WC predicts that BaF2 (P63/mmc) (at 8 GPa) has an optical absorption threshold at 10 per micron of 7.162 eV, a reflectance (589 nm) of 7.404 %, an index of refraction n for 589 nm light of 1.748, an Im(ñ) at 589 nm of 0.000, an index of refraction n for 193 nm light of 2.030 and an Im(ñ) at 193 nm of 0.000. In the lab, BaF2 (Fm-3m) at ambient pressure shows a refractive index of 1.48 (average index).

SCAN+rVV10 gives O (R-3m, rhombohedral) (under 1.5 GPa pressure) an optical absorption threshold at 10 per micron of 6.767 eV, a reflectance (589 nm) of 3.764 %, an index of refraction n for 589 nm light of 1.481, an Im(ñ) at 589 nm of 0.000, an index of refraction n for 193 nm light of 2.003 and an Im(ñ) at 193 nm of 0.022. Experimentally, O2 (solid) at ambient pressure has a refractive index of 1.25 (4 K).

evGW0@PBEsol gives K₃Ag₃SbAs (R3m, rhombohedral) (under 4.5 GPa pressure) an optical absorption threshold at 10 per micron of 2.040 eV, a reflectance (589 nm) of 36.08 %, an index of refraction n for 589 nm light of 3.918, an Im(ñ) at 589 nm of 0.573, an index of refraction n for 193 nm light of 1.123 and an Im(ñ) at 193 nm of 1.423.

HLE17 predicts that KAlSe₂ (I4/mcm, tetragonal) has an optical absorption threshold at 10 per micron of 4.453 eV, a reflectance (589 nm) of 13.39 %, an index of refraction n for 589 nm light of 2.154, an Im(ñ) at 589 nm of 0.000, an index of refraction n for 193 nm light of 2.563 and an Im(ñ) at 193 nm of 1.668.

mBEEF gives Ag₂GaBiGeO₆ (C2, monoclinic) an optical absorption threshold at 10 per micron of 3.080 eV, a reflectance (589 nm) of 16.17 %, an index of refraction n for 589 nm light of 2.345, an Im(ñ) at 589 nm of 0.000, an index of refraction n for 193 nm light of 1.825 and an Im(ñ) at 193 nm of 1.364.

r2SCANh gives In₃Al₃P₂As₄ (P3m1, trigonal) an optical absorption threshold at 10 per micron of 2.838 eV, a reflectance (589 nm) of 28.62 %, an index of refraction n for 589 nm light of 3.295, an Im(ñ) at 589 nm of 0.137, an index of refraction n for 193 nm light of 1.819 and an Im(ñ) at 193 nm of 2.886.

r²SCAN gives Sc₂SiO₅ (Pnma, orthorhombic) an optical absorption threshold at 10 per micron of 5.306 eV, a reflectance (589 nm) of 9.323 %, an index of refraction n for 589 nm light of 1.879, an Im(ñ) at 589 nm of 0.000, an index of refraction n for 193 nm light of 2.228 and an Im(ñ) at 193 nm of 0.776. In the lab, Sc2SiO5 (monoclinic C2/c) shows a refractive index of 1.84 (single crystal, middle principal value).

r²SCAN gives YAlO2S (P4mm) (-2.4% biaxial strain in the (001) plane) an optical absorption threshold at 10 per micron of 4.801 eV, a reflectance (589 nm) of 13.69 %, an index of refraction n for 589 nm light of 2.175, an Im(ñ) at 589 nm of 0.000, an index of refraction n for 193 nm light of 2.872 and an Im(ñ) at 193 nm of 1.094.

SOGGA predicts that α-PbO2-type SnO2 (Pbcn) has an optical absorption threshold at 10 per micron of 3.446 eV, a reflectance (589 nm) of 15.53 %, an index of refraction n for 589 nm light of 2.288, an Im(ñ) at 589 nm of 0.150, an index of refraction n for 193 nm light of 2.225 and an Im(ñ) at 193 nm of 0.717. As measured, SnO2 (rutile, P42/mnm) has a refractive index of 2 (approximate).

HSE06+D3(BJ) predicts that C₄O₆ (P2₁/c, monoclinic) has an optical absorption threshold at 10 per micron of 5.282 eV, a reflectance (589 nm) of 6.979 %, an index of refraction n for 589 nm light of 1.718, an Im(ñ) at 589 nm of 0.000, an index of refraction n for 193 nm light of 1.737 and an Im(ñ) at 193 nm of 0.028.

HSE06 gives MgAg2F8 (I422) (on the lattice of MgCu2F8) an optical absorption threshold at 10 per micron of 3.813 eV, a reflectance (589 nm) of 8.139 %, an index of refraction n for 589 nm light of 1.798, an Im(ñ) at 589 nm of 0.000, an index of refraction n for 193 nm light of 1.345 and an Im(ñ) at 193 nm of 1.251.

RS-DDH gives ScWN₃ (Pmc2₁, orthorhombic) an optical absorption threshold at 10 per micron of 2.953 eV, a reflectance (589 nm) of 30.77 %, an index of refraction n for 589 nm light of 3.491, an Im(ñ) at 589 nm of 0.000, an index of refraction n for 193 nm light of 2.328 and an Im(ñ) at 193 nm of 2.141.